Calculated properties

| Compound | Case | Functional | Remark | Shortest Zn-W distance [Å] | Shortest Zn-Zn distance [Å] | Bader charge of the Zn solute [e] | Expansion normal to the boundary, relative to the clean one [Å] |
|---|---|---|---|---|---|---|---|
| Zn solute at the Σ5 (310)[001] STGB in bcc W | substituting for W, 6.3 solute atoms per nm² | r2SCAN | the solute changed the boundary's structure | 2.55 | 3.17 | -0.49 | -0.39 |